DFT results

At the r²SCAN with HSE06 band edges level, potassium incorporated on the lanthanum sublattice in hexagonal La$_2$O$_3$ (P$\bar{3}$m1, #164) (remark: r2SCAN misplaces the host's 4f levels; the host's gap may be too narrow; the carriers probably lie mostly on the host's atoms) shows a (0/2-) CTL above the VBM of 1.02 eV and a (0/2-) CTL below the CBM of 4.26 eV.

At the harmonic transition-state theory on optB88-vdW//rev-vdW-DF2 level, the reaction AlCpI2* → AlI2* + (Cp)* on Al/Cu-terminated θ-CuAl2(101) (remark: the same calculation in rev-vdW-DF2 missed its lab check on barriers) shows a log10(k$_1$/s⁻¹), forward step, T = 200 °C of 6.4, a log10(k$_1$/s⁻¹), forward step, T = 300 °C of 7.5, a log10(k$_1$/s⁻¹), forward step, T = 400 °C of 8.2, a log10(k$_{rev}$/s⁻¹) at 300 °C, per site at unit coverages of 9.8 and a log₁₀ of the surface reaction probability per collision from the gas phase at 300 °C of 0.0.

At the r2SCAN level, an O atom (bonded to 3 Ga; 3.00 Å from the defect) at an O vacancy (charge +2; the missing O was bonded to 3 Ga; nearest metals Ga at 2.0 Å, Ga at 2.1 Å, Ga at 2.7 Å, Ga at 2.7 Å and Zn at 3.2 Å) in amorphous gallium zinc oxide with an atomic Ga:Zn ratio of 5:1 (remark: not checked against measurements; a learned potential made the glass; without the cell's charged background, about 0.2 eV higher per unit of positive charge; with the core hole its sign may differ) shows an initial-state contribution to the O 1s binding energy shift from the average over O atoms in the defect-free film of 0.57 eV and an initial-state O 1s core-level binding energy shift relative to the same atom in the defect-free structure of 0.13 eV.

At the HSE06 + one-dimensional multiphonon theory level, the hydrogen-vacancy pair (H$_{\mathrm{i}}$–V$_{\mathrm{Si}}$) in 4H-SiC (on the quasi-cubic site of Si, net spin 1 μB at charge -2 and 0 μB at charge -3) (remark: the carrier changes its orbital on the way; such values missed their lab check badly, and real capture can be far faster) shows an electron trapping cross-section at 300 K, direct multiphonon mechanism, trap charge -2 before capture of 1.5e-19 cm², an electron trapping cross-section at 150 K, direct multiphonon mechanism, trap charge -2 before capture of 1.3e-20 cm², an electron trapping cross-section at 450 K, direct multiphonon mechanism, trap charge -2 before capture of 4.4e-19 cm², a direct multiphonon electron capture coefficient at 300 K for the defect in charge state -2 of 2.9e-12 cm³/s and an activation energy of the electron capture cross-section near 300 K, charge state -2 of 0.08 eV.

According to r2SCAN, an O atom (bonded to 3 In and 1 Ga at 1.86 to 2.35 Å) in amorphous oxide with a metal composition of In:Ga:Zn = 2:1:2 (defect-free, quenched sample 5) (remark: such values missed their lab check; a learned potential made the glass; the sign means little, as η is near 1) has a ¹⁷O C_Q of -2.18 MHz and an electric-field-gradient (EFG) asymmetry η of 0.95.

At the r2SCAN level, an O atom (bonded to 1 In and 3 Zn; 2.96 Å from the defect) at an O vacancy with one H 3.6 Å away (charge -1; as H on metal; the missing O was bonded to 2 In and 1 Zn; the metals nearest to the vacant site are In at 1.6 Å, In at 2.1 Å, In at 2.2 Å, Zn at 2.6 Å and Zn at 3.1 Å) in amorphous oxide with a metal composition of In:Ga:Zn = 3:1:1 (remark: such values missed their lab check; a learned potential made the glass; it may ionize in a larger cell; metals trap two of the electrons, and in HSE06 such forms are almost never as stable as charge +1) shows a ¹⁷O C_Q of -3.44 MHz and an electric-field-gradient (EFG) asymmetry η of 0.28.

At the HSE06 level, the nitrogen-sulfur pair (N$_{\mathrm{i}}$–S$_{\mathrm{Si}}$) in Si (in its lowest form at each charge) shows a relaxation volume of the defect with charge 0 of 9.5 Å^3, a min. slope of formation energy vs. (001) biaxial tensile strain across orientational variants of the defect, charge 0 of -115 meV/%, a largest (most positive or least negative) strain derivative of the formation energy among defect orientations, (001) biaxial tension, q = 0 of 10 meV/%, a lowest slope of formation energy vs. tensile strain among defect orientations, uniaxial stress along [110], charge 0 of -110 meV/% and a highest slope of formation energy vs. tensile strain among defect orientations, uniaxial stress along [110], charge 0 of 16 meV/%.

At the LAK on r²SCAN geometries level, an In atom (bonded to 5 O; to 6 O without the defect; 2.56 Å from the defect) at an O vacancy holding two H (charge +2; as one H on metal and a hydroxyl; the missing O was bonded to 3 In and 1 Zn; nearest metals In at 2.1 Å, In at 2.1 Å, Zn at 2.5 Å, In at 2.6 Å and Zn at 3.2 Å) in amorphous oxide with a metal composition of In:Ga:Zn = 2:1:3 (remark: such values missed their lab check, which had only other elements; a learned potential made the glass) shows a ¹¹⁵In nuclear quadrupole coupling constant (C_Q) of -269 MHz.